Simulation summary

C$_3$NTi$_3$V [Cm, monoclinic] by r2SCAN → density of states within about 0.4 eV of the Fermi level 0.327 states/eV per atom
FePt$_3$Si$_4$Y$_2$ [C222, orthorhombic] by HSE12s → density of states within about 0.4 eV of the Fermi level 0.296 states/eV per atom
GaIr$_4$MgZn$_2$ [P4/mmm, tetragonal], lead on the gallium site, 1 in 4 by r2SCAN → density of states within about 0.4 eV of the Fermi level 0.443 states/eV per atom
CoFe$_2$Ni$_8$Pt [P2/m, monoclinic], manganese on the iron site, 1 in 4 by PBEsol → density of states within about 0.4 eV of the Fermi level 1.145 states/eV per atom, spin polarisation near the Fermi level -39.02 %, net spin moment of the cell 25.11 μB, largest spin moment on one atom 3.107 μB
ClHgIn [I4/mmm, tetragonal] by rMGGAC → density of states within about 0.4 eV of the Fermi level 0.103 states/eV per atom
AuCu3Sn4 [P-3m1], neutral Cu-on-Au antisite, 48-atom cell by HISS → density of states within about 0.4 eV of the Fermi level 0.274 states/eV per atom
AuBa$_2$Pd$_4$Sn$_3$ [P$\bar{4}$m2, tetragonal], silicon on the tin site (5-fold site), 16.7% Si by optPBE-vdW → density of states within about 0.4 eV of the Fermi level 0.521 states/eV per atom
AlCuPt$_2$ [P4/mmm, tetragonal], lithium on the aluminum site, 25% Li by r²SCAN+SOC → density of states within about 0.4 eV of the Fermi level 0.371 states/eV per atom
AgIn$_2$MnTe$_4$ [I$\bar{4}$2m, tetragonal] by PBEsol → density of states within about 0.4 eV of the Fermi level 0.317 states/eV per atom, spin polarisation near the Fermi level -64.10 %, largest spin moment on one atom 3.914 μB
MoSSe$_9$Ta$_4$ [Cm, monoclinic], bismuth on the selenium site (site 9 of 9), 1 in 27 by rVV10 → density of states within about 0.4 eV of the Fermi level 0.681 states/eV per atom
Co$_{12}$MoTaTi$_2$ [Fmm2, orthorhombic] by PBEsol → density of states within about 0.4 eV of the Fermi level 1.264 states/eV per atom, spin polarisation near the Fermi level -25.13 %, largest spin moment on one atom 0.791 μB, energy of mixing from TiMoCo6 and TiTaCo6 in the Pmm2 structure 2.060 meV/atom
AgAl$_6$ [R$\bar{3}$m, rhombohedral] by PBEsol → density of states within about 0.4 eV of the Fermi level 0.339 states/eV per atom
Cu$_4$Sc$_3$Y [P4/mmm, tetragonal], neutral yttrium antisite on the scandium site (site 1 of 3), 32-atom cell by r2SCAN → density of states within about 0.4 eV of the Fermi level 0.674 states/eV per atom
ordered Hf$_{0.2}$Zr$_{0.8}$N [I4/mmm, tetragonal], titanium on the zirconium site (site 1 of 2), 25% Ti by PBEsol → density of states within about 0.4 eV of the Fermi level 0.358 states/eV per atom
Sn5C3Ge2 [P3m1], neutral Sn vacancy (site 1 of 5), 30-atom cell by optB88-vdW → density of states within about 0.4 eV of the Fermi level 0.261 states/eV per atom
Al$_8$CaMn$_4$ [I4/mmm, tetragonal] by AM05 (remark: not the ground state; doubtful) → density of states within about 0.4 eV of the Fermi level 0.759 states/eV per atom
NiYZn$_4$ [P$\bar{6}$m2, hexagonal], cadmium on the zinc site (6-fold site), 1 in 24 by BEEF-vdW → density of states within about 0.4 eV of the Fermi level 0.550 states/eV per atom
Ag$_5$CuMg$_2$ [Pbam, orthorhombic] by r2SCAN → density of states within about 0.4 eV of the Fermi level 0.274 states/eV per atom
Al$_5$W [P6$_3$22, hexagonal] by r2SCAN → density of states within about 0.4 eV of the Fermi level 0.181 states/eV per atom
NbS$_3$SeW, neutral sulfur antisite on the selenium site in a sheet, 36-atom cell by r²SCAN+SOC → density of states within about 0.4 eV of the Fermi level 0.406 states/eV per atom
NiRh$_3$Zn$_4$ [P4/mmm, tetragonal], silver on the rhodium site (8-fold site), 1 in 12 by TM (remark: doubtful) → density of states within about 0.4 eV of the Fermi level 0.524 states/eV per atom
Al$_3$La$_2$Pt$_4$Sn [P$\bar{4}$m2, tetragonal], zinc on the aluminum site (4-fold site), 16.7% Zn by LAK → density of states within about 0.4 eV of the Fermi level 0.515 states/eV per atom
AlRu$_4$TaTi$_2$ [P4/mmm, tetragonal] by SG4 → density of states within about 0.4 eV of the Fermi level 0.206 states/eV per atom
Ta4Mo3 [P6/mmm] by rev-vdW-DF2 → density of states within about 0.4 eV of the Fermi level 0.849 states/eV per atom
Nb6FeAs2 [P31m], neutral As vacancy, 27-atom cell by PBEsol → density of states within about 0.4 eV of the Fermi level 0.733 states/eV per atom
ZrMn6AlSn5 [P-6m2], Sb substituting for Sn (site 2 of 4), 20% Sb by AM05 (remark: doubtful: the average over energy may be far from the value at the Fermi level itself, and can even change the other way) → density of states within about 0.4 eV of the Fermi level 0.607 states/eV per atom, spin polarisation near the Fermi level 1.40 %
Cr$_3$N$_4$Nb$_4$W [Amm2, orthorhombic] by r2SCAN → density of states within about 0.4 eV of the Fermi level 0.347 states/eV per atom
Mo2CoAl9 [P1], neutral Al vacancy (site 5 of 5), 36-atom cell by HISS → density of states within about 0.4 eV of the Fermi level 0.315 states/eV per atom
Ti3C2N [C2/m], Hf substituting for Ti (site 2 of 2), 1 in 15 by TM → density of states within about 0.4 eV of the Fermi level 0.260 states/eV per atom
Mo$_2$N$_3$Zr [P6$_3$/mcm, hexagonal], tungsten on the molybdenum site, 1 in 12 by mBEEF → density of states within about 0.4 eV of the Fermi level 0.449 states/eV per atom
Al$_5$Mo [R$\bar{3}$c, rhombohedral], zinc on the molybdenum site, 12.5% Zn by r2SCAN → density of states within about 0.4 eV of the Fermi level 0.302 states/eV per atom
GaLa$_4$Sb [C2/c, monoclinic] by HSE06 → density of states within about 0.4 eV of the Fermi level 0.820 states/eV per atom